Simulation summary

| Crystal | Space group | Case | Functional | Remark | Result |
|---|---|---|---|---|---|
| InGaZnO₄ (indium gallium zinc oxide) | P2/m | silver-on-gallium substitution, cation-ordered phase, lowest-total-energy configuration at each defect charge | r²SCAN | not checked against measurements | relaxation volume of the defect with charge -1, electron chemical potential at the VBM 8.5 Å^3; Ω_rel for q = -1 with EF at the conduction-band minimum 5.3 Å^3 |
| Ni4 cluster on Ru(0001) | - | lowest-energy 3D or upright configuration | r²SCAN+rVV10 | - | minimum Ni-Ni interatomic distance in the cluster 2.29 Å; nearest-neighbor distance to a surface Ru atom 2.47 Å; net Bader charge of the cluster 0.22 e; ms of the cluster (Hirshfeld, net) 3.8 Bohr magnetons; cluster–support adhesion energy, E_adh (gas-phase cluster fixed in the adsorbed geometry as reference, positive for binding) 8.92 eV |
| a-SiO₂ (4.1 OH/nm²) | - | tetrakis(dimethylamido)hafnium adsorbed on a full inhibitor layer of trimethoxy(phenyl)silane (bound by SiPh(OMe)3 + H* → SiC8H11O2* + CH4O; 2.1 per nm²), surface cell area 1.45 nm² | transition-state theory on ωB97M-V//r²SCAN+rVV10 | not checked against measurements; one patch of a glass that a learned potential made; the slab has a lower form; with estimated vibrations | Arrhenius desorption activation energy of the intact molecule at 250 °C 0.82 eV; log10 of the first-order rate constant for molecular desorption in s⁻¹ at 150 °C 9.3; log10 of the first-order rate constant for molecular desorption in s⁻¹ at 250 °C 11.2; log10 of the first-order rate constant for molecular desorption in s⁻¹ at 350 °C 12.4 |
| monoclinic hafnium(IV) oxide | - | cobalt-on-hafnium substitution, charge -2, spin 3/2, about C1 symmetry, nucleus: Hf with 7 O at 1.97 to 2.29 Å, 3.84 Å from the atom with the most spin | HSE | hardly checked against measurements for such a metal; the isotropic part lacks core polarization | ¹⁷⁷Hf HFC principal value Aii (lowest in magnitude) 2.69 MHz; ¹⁷⁷Hf HFC principal value Aii (second largest in magnitude) 2.80 MHz; largest-magnitude principal value of the ¹⁷⁷Hf hyperfine tensor 3.24 MHz |